First-principles data

1. Mo4Se2TeS5 in Cm, monoclinic, constrained to the Zr4Se2TeS5 lattice: r2SCAN+rVV10 mean nearest-neighbour distance 2.410 Å, average distance from the Mo site to its 6 nearest neighbors 2.595 Å
2. Ga2Al4P5As in P3m1, trigonal, under biaxial strain of -4.5% in the (0001) plane, other dimensions fixed: HSE06 mean nearest-neighbour distance 2.302 Å, d_min(Al–first shell) 2.297 Å, d_max from Al to its first coordination shell 2.339 Å
3. Y2AuPt3 in P4mm, tetragonal, constrained to the Y2AuAg3 lattice: PBEsol mean nearest-neighbour distance 2.953 Å, average distance from the Pt site to its 10 nearest neighbors 3.007 Å
4. Cd6S5Te in R3, rhombohedral, under uniaxial strain of +1% in the [1-100] direction, other dimensions fixed: HSE06 mean nearest-neighbour distance 2.581 Å, d_min(Cd–first shell) 2.543 Å, d_max from Cd to its first coordination shell 2.798 Å
5. Ba2TaO4 in I4/mmm, tetragonal, under uniaxial strain of +1.6% in the [001] direction, other dimensions fixed: r²SCAN mean nearest-neighbour distance 2.243 Å, d_min(Ta–first shell) 2.031 Å, d_max from Ta to its first coordination shell 2.048 Å
6. ZrTeSe4 in C2/m, +3% biaxial strain in the (100) plane, other dimensions held: HSE06+D3 mean nearest-neighbour distance 2.733 Å, d_min(Te–first shell) 2.785 Å, d_max from Te to its first coordination shell 2.793 Å
7. Al2B3P4As in R3m, rhombohedral, under biaxial strain of -3% in the (0001) plane, other dimensions fixed: r²SCAN mean nearest-neighbour distance 2.062 Å, d_min(Al–first shell) 2.216 Å, d_max from Al to its first coordination shell 2.352 Å
8. Zr4Ir4FeCoNi2Al4 in I-42m, tetragonal, under biaxial strain of +4.5% in the (001) plane, other dimensions fixed: PBEsol mean nearest-neighbour distance 2.752 Å, d_min(Ir–first shell) 2.752 Å, d_max from Ir to its first coordination shell 2.767 Å
9. In2Al3NSb4 in R3m, rhombohedral, constrained to the In2Ga3NSb4 lattice: r²SCAN mean nearest-neighbour distance 2.510 Å, mean radius of the first coordination shell around the aluminum site 2.516 Å
10. delafossite LaCuO2, under biaxial strain of +3% in the (11-20) plane, other dimensions fixed: HSE06 mean nearest-neighbour distance 2.004 Å, d_min(Cu–first shell) 1.846 Å, d_max from Cu to its first coordination shell 1.846 Å
11. Mg2CdGeS4 in Cm, monoclinic, under biaxial strain of +3% in the (001) plane, other dimensions fixed: r2SCAN+rVV10 mean nearest-neighbour distance 2.534 Å, d_min(Ge–first shell) 2.448 Å, d_max from Ge to its first coordination shell 3.028 Å
12. CoNi3Ge2 in P4mm, on the lattice of PtNi3Ge2: r²SCAN mean nearest-neighbour distance 2.368 Å, average distance from the Co site to its 13 nearest neighbors 2.792 Å